{"formula": "CsMoSbO₆", "sg": "Ima2, #46", "xc": "r²SCAN", "computed direct gap E_g,dir with spin-orbit coupling included [eV]": 2.89}
{"formula": "Na₄UO₂(CO₃)₃", "sg": "P3̄c1, #165", "xc": "r²SCAN", "computed direct gap E_g,dir with spin-orbit coupling included [eV]": 2.38}
{"formula": "Cs₄H₂IBr", "sg": "P2/m, #10", "xc": "r²SCAN+rVV10", "computed direct gap E_g,dir with spin-orbit coupling included [eV]": 3.30}
{"formula": "NaBiHgCl₆", "sg": "P3̄1c, #163", "xc": "r²SCAN+rVV10", "computed direct gap E_g,dir with spin-orbit coupling included [eV]": 3.32}
{"formula": "Rb3Ca2PaS6", "sg": "C2/m", "xc": "r²SCAN+rVV10", "computed direct gap E_g,dir with spin-orbit coupling included [eV]": 2.33}
{"formula": "Na₂USiO₆", "sg": "I4₁/acd, #142", "xc": "r²SCAN", "computed direct gap E_g,dir with spin-orbit coupling included [eV]": 2.05}
{"formula": "TlMgTeI", "sg": "P3m1", "xc": "r²SCAN+rVV10", "computed direct gap E_g,dir with spin-orbit coupling included [eV]": 2.35}
{"formula": "Cu₂WTe₄", "sg": "I4̄2m, #121", "xc": "r²SCAN+rVV10", "computed direct gap E_g,dir with spin-orbit coupling included [eV]": 0.84}
{"formula": "Cd₄Be₃Si₃O₁₂Te", "sg": "P4̄3n, #218", "xc": "r²SCAN", "computed direct gap E_g,dir with spin-orbit coupling included [eV]": 3.36}
{"formula": "Na₃Sr₂PaS₆", "sg": "C2/m, #12", "xc": "r²SCAN+rVV10", "computed direct gap E_g,dir with spin-orbit coupling included [eV]": 2.20}
{"formula": "KNa₂AcI₆", "sg": "R3, #146", "xc": "r²SCAN+rVV10", "computed direct gap E_g,dir with spin-orbit coupling included [eV]": 4.21}
{"formula": "Tl₄BiF₇", "sg": "C2/m, #12", "xc": "r²SCAN+rVV10", "computed direct gap E_g,dir with spin-orbit coupling included [eV]": 3.15}
{"formula": "KTlGeSeS2", "sg": "P-1", "xc": "r²SCAN+rVV10", "computed direct gap E_g,dir with spin-orbit coupling included [eV]": 2.13}
{"formula": "Pb(SCN)Cl", "sg": "Pnma, #62", "xc": "r²SCAN", "computed direct gap E_g,dir with spin-orbit coupling included [eV]": 2.87}
{"formula": "CdPt(PO₄)₂", "sg": "C2/m, #12", "xc": "r²SCAN", "computed direct gap E_g,dir with spin-orbit coupling included [eV]": 2.29}
{"formula": "Ca₃Hf₃MoN₈", "sg": "R3̄m, #166", "xc": "r²SCAN", "computed direct gap E_g,dir with spin-orbit coupling included [eV]": 0.50}
{"formula": "IBr₂", "sg": "P1̄, #2", "xc": "r²SCAN+rVV10", "computed direct gap E_g,dir with spin-orbit coupling included [eV]": 1.57}
{"formula": "Sr2YBiO6", "sg": "C2/m", "xc": "r²SCAN", "computed direct gap E_g,dir with spin-orbit coupling included [eV]": 2.76}
{"formula": "PdTeICl", "sg": "P1̄, #2", "xc": "r²SCAN+rVV10", "computed direct gap E_g,dir with spin-orbit coupling included [eV]": 0.84}
{"formula": "HgAlIO₆", "sg": "P3̄1c, #163", "xc": "r²SCAN", "computed direct gap E_g,dir with spin-orbit coupling included [eV]": 1.52}
{"formula": "Ba2ScGaTe5", "sg": "Cmc21", "xc": "r²SCAN+rVV10", "computed direct gap E_g,dir with spin-orbit coupling included [eV]": 0.59}
{"formula": "HgIn₂SnBr₄", "sg": "C2/m, #12", "xc": "r²SCAN+rVV10", "computed direct gap E_g,dir with spin-orbit coupling included [eV]": 1.35}
{"formula": "TaBr₂F₂", "sg": "Immm, #71", "xc": "r²SCAN+rVV10", "computed direct gap E_g,dir with spin-orbit coupling included [eV]": 2.36}
{"formula": "Tl₃Bi₃ZrSe₈", "sg": "R3̄m, #166", "xc": "r²SCAN+rVV10", "computed direct gap E_g,dir with spin-orbit coupling included [eV]": 0.48}